Simulation summary

TaScN₂ (space group R-3m)
functional: r2SCAN
crystallographic density Dx: 9.74 g/cm3
formation energy with respect to competing phases: 149 meV per atom
energy of cohesion: 7.11 eV/atom
density of states at the Fermi level: 0.31 per eV per atom

BiZrTh (space group I4/mmm)
functional: r2SCAN+rVV10
crystallographic density Dx: 10.49 g/cm3
formation energy with respect to competing phases: 9 meV per atom
energy of cohesion: 5.45 eV/atom
density of states at the Fermi level: 0.71 per eV per atom

Rh₃Ru₅ (space group Pmm2)
functional: r2SCAN
crystallographic density Dx: 12.45 g/cm3
formation energy with respect to competing phases: 11 meV per atom
energy of cohesion: 5.97 eV/atom
density of states at the Fermi level: 0.93 per eV per atom

Ga₈RhY₂ (space group P4/mmm)
functional: r2SCAN
crystallographic density Dx: 6.88 g/cm3
formation energy with respect to competing phases: 31 meV per atom
energy of cohesion: 3.90 eV/atom
density of states at the Fermi level: 0.34 per eV per atom

Ba₂TeBr₂ (space group Pnma)
functional: r2SCAN
crystallographic density Dx: 4.71 g/cm3
formation energy with respect to competing phases: 73 meV per atom
energy of cohesion: 4.10 eV/atom

TaNdO₄ (space group C2/c)
functional: HSE06
crystallographic density Dx: 8.13 g/cm3
formation energy with respect to competing phases: -58 meV per atom

In₂MgGeN₄ (space group I-42m)
functional: r2SCAN+rVV10
crystallographic density Dx: 5.88 g/cm3
formation energy with respect to competing phases: 39 meV per atom
energy of cohesion: 4.23 eV/atom

Ti5Ge2Si2 (space group Pnma), no spin
functional: r2SCAN
crystallographic density Dx: 5.24 g/cm3
energy of cohesion: 5.29 eV/atom
density of states at the Fermi level: 0.515 per eV per atom